Crystal; Case; Functional; Remark; Result
the reaction Ir(acac)(CO)2* → Ir(CH3C(O)CC(CH3)O)(CO)2* + H* on Ir(211) precovered with 2.2 Si per nm²; 1.82 nm² cell, acac: acetylacetonate; harmonic transition-state theory on r2SCAN+rVV10//rev-vdW-DF2; "the same calculation in rev-vdW-DF2 missed its lab check on clean surfaces' barriers; may be too fast, as any rise to the separated fragments isn't counted"; "log10(k1/s⁻¹), forward step, T = 200 °C 8.6; log10(k1/s⁻¹), forward step, T = 300 °C 9.8; log10(k1/s⁻¹), forward step, T = 400 °C 10.6; log10 γ at 300 °C, γ = reaction probability per gas-surface collision 0.0"
a-InGaZnO (In:Ga:Zn = 1:1:2); O atom (bonded to 1 In, 1 Ga and 2 Zn at 1.87 to 2.30 Å), defect-free, melt-quenched sample 7; LAK on r2SCAN geometries; "such values missed their lab check; a learned potential made the glass"; nuclear quadrupole coupling constant C_Q of ¹⁷O -3.09 MHz
pristine (10-10)-oriented slab of wurtzite-phase ZnO; "surface O atom (bonded to H and 3 Zn; level with the adsorbate-free surface's top heavy atom) beside the adsorbed product of the step MeOH → OMe* + H* (MeOH dissociates at a bond to H), at a coverage of 0.75/nm²"; HSE06 ΔSCF on r2SCAN+rVV10 geometries; the product may have lower forms; "BE(O 1s) relative to E_vac of the surface prior to adsorption (single-line experimental calibration) 537.49 eV; O 1s BE shift from the substrate signal 2.12 eV"
GaSe-type In2SeTe homobilayer with Se-terminated inner faces and Te-terminated outer faces in AbbA BaaB stacking, In pairs in the middle of each layer; stacking sequence read from the bottom up, capital letters denote anions; r2SCAN+rVV10; not checked against measurements; "d_int (distance between the layers' facing atomic planes) 3.099 Å; interlayer shear mode frequency in the rigid-layer approximation 12.5 1/cm; ω_LBM (rigid layers) 22.8 1/cm"